Crystal  Space group  Functional  Minimum optical phonon frequency ω_min at the Γ point (imaginary modes negative) [cm⁻¹]
orthorhombic Ga₄NP₂As  Pmm2, no. 25  PET-OMat-S (machine-learned potential)  71.50